r2SCAN+rVV10 with PBEsol's Born charges and ε∞ run on In-doped anatase TiO2 with 1 In on the Ti sublattice and 1 H at interstitial sites per 8 f.u., most stable configuration found, fully relaxed cell, monoclinic Cm, parent anatase axes with a ≤ b, monodomain, constant strain, T = 0 K (remark: this method missed its lab check) finished: dielectric constant along a between fields of ±1 MV/cm = 71.0, field-induced polarization along a at 1 MV/cm (stiffer sense) = 6.20 μC cm⁻², energy-storage density W at E = 1 MV/cm (E ∥ a, stiffer sense) = 2.98 J/cm³, a-axis polarisation induced by a field of 1 MV/cm in the more polarisable sense = 6.20 μC cm⁻², stored energy density ∫E dP from 0 to 1 MV/cm along a, in the softer sense = 2.99 J/cm³
LDA run on Al/V co-substituted rutile TiO2 (1 Al and 1 V per 8 f.u., each replacing one Ti), lowest-energy configuration found, relaxed to zero stress, space group P1, ideal rutile axes with a ≤ b, single domain at 0 K and constant strain (remark: the same calculation in r2SCAN+rVV10 missed its lab check; the cell is polar, so this may be a frozen ferroelectric's response; undoped rutile TiO2 comes out much too soft) finished: effective dielectric constant along the c axis over a ±1 MV/cm field range = 68.0, field-induced polarisation along c at 1 MV/cm, stiffer sense = 5.89 μC cm⁻², U_stored (1 MV/cm, E ∥ c, stiffer polarity) = 2.92 J/cm³, P(1 MV/cm) − P(0) along c in the softer sense = 5.97 μC cm⁻², stored energy density W at E = 1 MV/cm (E ∥ c, softer sense) = 2.97 J/cm³
r2SCAN+rVV10 with PBEsol's Born charges and ε∞ run on perovskite polymorph of KTaO3, (001) film at 0% biaxial strain, space group Pm-3m, pseudocubic axes a ≤ b, single domain at 0 K and fixed strain (remark: this method missed its lab check; the soft mode is very sensitive to the pseudopotentials) finished: cross-plane relative permittivity εr from the D–E chord between ±1 MV/cm = 136, out-of-plane polarization change ΔP⊥ under an applied field of 1 MV/cm = 11.94 μC cm⁻², energy-storage density W at 1 MV/cm normal to the film = 4.77 J/cm³
r2SCAN+rVV10 with PBEsol's Born charges and ε∞ run on Al/Ta co-substituted rutile TiO2 (1 Al and 1 Ta per 8 f.u., each replacing one Ti), single-domain epitaxial (001) film at 0 K, biaxial strain of -2%, fixed cell, most stable of the arrangements tested, Cm phase, ideal rutile frame with a ≤ b (remark: this method missed its lab check; the cell is polar, so this may be a frozen ferroelectric's response; undoped rutile TiO2 comes out much too soft) finished: cross-plane relative permittivity εr from the D–E chord between ±1 MV/cm = 85.6, induced OOP polarization at 1 MV/cm (dielectrically stiffer sense) = 7.48 μC cm⁻², energy-storage density W at 1 MV/cm normal to the film in the stiffer sense = 3.72 J/cm³
r2SCAN+rVV10 with PBEsol's Born charges and ε∞ run on perovskite cell of 4 SrTiO3 units with 1 of its titanium atoms replaced by hafnium, (001) epilayer with -2% strain along both in-plane directions, space group P4, referred to pseudocubic axes a ≤ b, monodomain, constant strain, 0 K (remark: this method missed its lab check; for one orientation of the dopants; the cell is polar, so this may be a frozen ferroelectric's response; omits the quantum motion that keeps real SrTiO3 non-polar) finished: cross-plane relative permittivity εr from the D–E chord between ±1 MV/cm = 40.2, induced OOP polarization at 1 MV/cm (dielectrically stiffer sense) = 3.30 μC cm⁻², energy-storage density W at 1 MV/cm normal to the film in the stiffer sense = 1.60 J/cm³
PBEsol run on rutile TiO2 with 1 Be for Ti and 1 O vacancy in 12 formula units, lowest arrangement found, stress-free, space group P1, the ideal rutile cell's axes a ≤ b, single domain at 0 K and fixed strain (remark: the same calculation in r2SCAN+rVV10 missed its lab check; the cell is polar, so this may be a frozen ferroelectric's response; undoped rutile TiO2 comes out much too soft) finished: effective dielectric constant along the c axis over a ±1 MV/cm field range = 189, field-induced polarisation along c at 1 MV/cm, stiffer sense = 13.02 μC cm⁻², U_stored (1 MV/cm, E ∥ c, stiffer polarity) = 5.58 J/cm³, P(1 MV/cm) − P(0) along c in the softer sense = 20.26 μC cm⁻², stored energy density W at E = 1 MV/cm (E ∥ c, softer sense) = 7.90 J/cm³
r2SCAN+rVV10 with PBEsol's Born charges and ε∞ run on Be-doped rock-salt MgO (4 Be replacing Mg in 16 formula units), one quasi-random cell, (111) film at -2% biaxial strain, space group P1, pseudocubic axes a ≤ b ≤ c, single domain at 0 K and fixed strain (remark: not checked against measurements; for one orientation of the dopants; r2SCAN+rVV10 misses the rise in permittivity seen in real (Be,Mg)O films) finished: cross-plane relative permittivity εr from the D–E chord between ±1 MV/cm = 9.92, induced OOP polarization at 1 MV/cm (dielectrically stiffer sense) = 0.79 μC cm⁻², energy-storage density W at 1 MV/cm normal to the film in the stiffer sense = 0.39 J/cm³
r2SCAN+rVV10 with PBEsol's Born charges and ε∞ run on perovskite SrTiO3/LaAlO3 (001) superlattice, 3 and 1 cation planes in turn, stress-free, space group P4bm, pseudocubic axes a ≤ b, single domain at 0 K and fixed strain (remark: this method missed its lab check; omits the quantum motion that keeps real SrTiO3 non-polar) finished: out-of-plane εr between E = ±1 MV/cm = 39.1, polarization induced by 1 MV/cm (normal to the layers, in the stiffer sense) = 3.25 μC/cm², energy density stored at 1 MV/cm (normal to the layers, in the stiffer sense) = 1.60 J/cm³, polarization induced by 1 MV/cm (normal to the layers, in the softer sense) = 3.49 μC/cm², energy density stored at 1 MV/cm (normal to the layers, in the softer sense) = 1.76 J/cm³
LDA run on Mg/W co-substituted rutile TiO2 (1 Mg and 1 W per 8 f.u., each replacing one Ti), lowest-energy configuration found, relaxed to zero stress, space group P1, ideal rutile axes with a ≤ b, single domain at 0 K and constant strain (remark: the same calculation in r2SCAN+rVV10 missed its lab check; seems to include a switch that may be irreversible; the cell is polar, so this may be a frozen ferroelectric's response; undoped rutile TiO2 comes out much too soft) finished: large-signal permittivity along b over ±1 MV/cm = 165, induced polarization ΔPb at 1 MV/cm (E ∥ b, polarity with the weaker response) = 11.54 μC cm⁻², energy stored per unit volume in a 1 MV/cm field along the stiffer of the ±b directions = 4.23 J/cm³, ΔPb from 0 to 1 MV/cm (E ∥ b, softer sense) = 17.58 μC cm⁻², ESD at 1 MV/cm along b (softer bias polarity) = 4.24 J/cm³
LDA run on Bi-doped rutile TiO2 with 1 Bi replacing Ti and 1 interstitial H per 8 formula units, lowest-energy configuration found, relaxed to zero stress, space group P1, ideal rutile axes with a ≤ b, single domain at 0 K and constant strain (remark: the same calculation in r2SCAN+rVV10 missed its lab check; the cell is polar, so this may be a frozen ferroelectric's response; undoped rutile TiO2 comes out much too soft) finished: effective dielectric constant along the c axis over a ±1 MV/cm field range = 74.3, field-induced polarisation along c at 1 MV/cm, stiffer sense = 6.48 μC cm⁻², U_stored (1 MV/cm, E ∥ c, stiffer polarity) = 3.23 J/cm³, P(1 MV/cm) − P(0) along c in the softer sense = 6.50 μC cm⁻², stored energy density W at E = 1 MV/cm (E ∥ c, softer sense) = 3.24 J/cm³
PBEsol run on rutile TiO2 codoped with 1 Sc_Ti and 1 Cl_O per 8 f.u., lowest-energy configuration found, relaxed at zero stress, space group Cm, ideal rutile axes a ≤ b, single domain, clamped, 0 K (remark: the same calculation in r2SCAN+rVV10 missed its lab check; seems to include a switch that may be irreversible; the cell is polar, so this may be a frozen ferroelectric's response; undoped rutile TiO2 comes out much too soft) finished: dielectric constant along a between fields of ±1 MV/cm = 122, field-induced polarization along a at 1 MV/cm (stiffer sense) = 5.89 μC cm⁻², energy-storage density W at E = 1 MV/cm (E ∥ a, stiffer sense) = 2.77 J/cm³, a-axis polarisation induced by a field of 1 MV/cm in the more polarisable sense = 15.50 μC cm⁻², stored energy density ∫E dP from 0 to 1 MV/cm along a, in the softer sense = 2.95 J/cm³
PBEsol run on anatase TiO2 with 1 Be for Ti and 1 O vacancy in 8 formula units, lowest arrangement found, stress-free, space group P1, the ideal anatase cell's axes a ≤ b, single domain at 0 K and fixed strain (remark: the same calculation in r2SCAN+rVV10 missed its lab check) finished: large-signal permittivity along b over ±1 MV/cm = 31.8, induced polarization ΔPb at 1 MV/cm (E ∥ b, polarity with the weaker response) = 2.71 μC cm⁻², energy stored per unit volume in a 1 MV/cm field along the stiffer of the ±b directions = 1.34 J/cm³, ΔPb from 0 to 1 MV/cm (E ∥ b, softer sense) = 2.74 μC cm⁻², ESD at 1 MV/cm along b (softer bias polarity) = 1.36 J/cm³